{"formula": "CrLiNa₂O₃", "sg": "P4₂/mnm", "xc": "PBE+U", "magnetic moment [μB/atom]": 0.00}
{"formula": "Fe2CoNi", "sg": "P2/m", "xc": "WC", "magnetic moment [μB/atom]": 1.91}
{"formula": "Al₂PtTi", "sg": "Fm-3m", "xc": "PBE", "magnetic moment [μB/atom]": 0.53}
{"formula": "rhombohedral FeF3", "sg": "R-3c", "case": "+1.12% shear strain between [11-20] and [1-100]", "xc": "PBEsol", "magnetic moment [μB/atom]": 0.00}
{"formula": "V₂KRbF₁₀", "sg": "Pmc2₁", "xc": "r2SCAN", "magnetic moment [μB/atom]": 0.00}
{"formula": "Ni₂Pd₃MnFe₂", "sg": "Amm2", "xc": "PBE", "remark": "not the ground state", "magnetic moment [μB/atom]": 1.49}
{"formula": "β-V₂Mn₂O₇", "sg": "C2/m", "xc": "PBE0", "magnetic moment [μB/atom]": 0.91}
{"formula": "RuIr2NbO8", "sg": "Cmm2", "case": "+1.6% uniaxial strain along [001], other dimensions held", "xc": "vdW-DF-cx", "magnetic moment [μB/atom]": 0.00}
{"formula": "FeNi", "sg": "Pm-3m", "xc": "WC", "magnetic moment [μB/atom]": 1.74, "lab value": "Fe0.5Ni0.5 (alloy, Fm-3m): saturation moment per atom = 1.56 μB (single crystal, 300 K, disordered, volume magnetization)"}
{"formula": "MnTe", "sg": "Cmcm", "case": "+4.5% biaxial strain parallel to (001)", "xc": "r2SCAN", "remark": "doubtful: it relaxed to a cell whose proportions differ from the given one's by over 8%", "magnetic moment [μB/atom]": 0.00}
{"formula": "Pd₃Co", "sg": "P-6m2", "case": "pressurized to 2 GPa", "xc": "PBEsol", "magnetic moment [μB/atom]": 0.67, "lab value": "Pd3Co (phase not stated) at ambient pressure: saturation moment per atom = 0.85 μB (extrapolated to 0 K and infinite field, magnetic induction)"}
{"formula": "CoFeMn₂", "sg": "Pmmm", "case": "+1.5% biaxial strain parallel to (001)", "xc": "PBE", "magnetic moment [μB/atom]": 1.66}